First-principles data

Calculations on LiThNTe (space group R-3m) with optPBE-vdW yield an elastic stiffness coefficient c13 of 35.54 GPa, an elastic stiffness coefficient c33 of 112.6 GPa, an elastic stiffness coefficient c44 of 39.94 GPa, a Hill-averaged Poisson ratio of 0.260, a polycrystalline P-wave velocity of 4.005 km/s and a transverse acoustic velocity v_T in polycrystalline form of 2.281 km/s.

Calculations on InGa4Sb5 (space group R3m) (biaxially strained by +2.4% in the (0001) plane) with r2SCAN (remark: doubtful: the gap is so narrow that the bands may be crossed or inverted) yield a computed smallest direct gap of 0.121 eV.

With GFN1-xTB (tight binding), we obtain for In3BP4 (space group P-4m2) a compression modulus of 81 GPa.

Calculations on Eu4SSe2Te (space group Cmmm) with SevenNet-0 (machine-learned potential) yield a lowest ω_opt(Γ) (< 0 if imaginary) of 50.59 cm^-1.